amorphous In-Ga oxide (In:Ga = 1:2), O atom (bonded to 2 In and 1 Ga; to 1 In and 2 Ga without the defect; 3.30 Å from the defect) at an O vacancy with one H 4.3 Å away (charge +1; as H on metal; the missing O was bonded to 1 In and 2 Ga; the metals nearest to the vacant site are Ga at 1.9 Å, In at 2.0 Å, Ga at 2.3 Å, In at 2.9 Å and Ga at 3.5 Å); HSE06 on r²SCAN geometries (remark: such values missed their lab check; a learned potential made the glass); ¹⁷O quadrupole coupling constant (C_Q): 5.61 MHz